Formula  Symmetry  Case  Method  Remark  Result  experimental value
HfTi4C2N3  Imm2  -  GFN1-xTB (tight binding)  -  V/N 9.8 Å3/atom  -
TiZrPb2O6  Pmm2  -1.5% biaxial strain in the (001) plane  GGA-PBEsol  doubtful  electron effective mass 1.04 m0  -
Ta2NbTi2C5  R3m  -2.25% uniaxial strain along [0001]  GGA-PBEsol  -  V/N 10.5 Å3/atom  -
ordered ZnS0.5Se0.5  Pmn21  +1.6% biaxial strain in the (010) plane, other dimensions held  r²SCAN  -  calculated band gap 2.03 eV  -
BP  P-6m2  -  GGA-PBE  -  mass density 3.332 g/cc; mean distance to the closest neighbouring atom 2.186 angstrom; length of lattice vector a 3.013 angstrom; lattice parameter c 2.649 angstrom; shortest B nearest-neighbor distance 2.186 angstrom  BP (zincblende, F-43m): density = 2.94 g/cm³
Mg4CBr4  I4/mmm  at 1.5 GPa  PBE+D3  -  V/N 19.4 Å3/atom  -
TlGa3AlP5  R3m  -  r²SCAN  -  electron effective mass 0.12 m0  -
AuAgLi2  Fm-3m  -  r²SCAN  -  V/N 15.1 Å3/atom  -
Sn3Zr3N8  R3  -  r²SCAN  -  V/N 15.5 Å3/atom  -
SbGaSe2Te  C2/m  +3% biaxial strain in the (100) plane, other dimensions held  r²SCAN+D3(BJ)  -  calculated band gap 0.00 eV  -
Zn2SbAsO7  C2/m  on the lattice of Zn2VAsO7  GGA-PBEsol  -  electron effective mass 0.28 m0  -
ordered ScCl1.5Br1.5  R3  -  SevenNet-0+D3(BJ) (machine-learned potential)  -  frequency of the lowest Γ-point optical mode (negative values denote imaginary frequencies) 57.89 cm^-1  -